DFT results

N on O's site in amorphous InGaZnO4 (cooled at 270 K/ps), at an O site originally bonded to Ga at 1.89 Å, Zn at 2.04 Å, Zn at 2.04 Å, Zn at 2.10 Å, Fermi level at the conduction band minimum, against ½N2 and ½O2 by DD-PBE0 (remark: a learned potential made the glass; not checked against measurements, and a related check on crystals missed; one site in one model; may include the glass's own relaxation) → energy required to form the defect in charge state +1 5.87 eV, energy required to form the defect in charge state -1 3.66 eV
α-quartz SiO$_2$, C$_{Si}$–Al$_{Si}$ pair, charge 0, spin 1/2, about C1 symmetry, nucleus: Si with 4 O at 1.60 to 1.66 Å, 1.66 Å from the atom with the most spin by HSE → Voronoi atomic spin population ρ -0.003 electrons, local s-channel spin population (PAW-sphere projection) -0.004 electrons, N$_p$↑ − N$_p$↓ in the atom's PAW sphere -0.009 electrons, d-projected spin magnetization within the atom's PAW sphere 0.003 electrons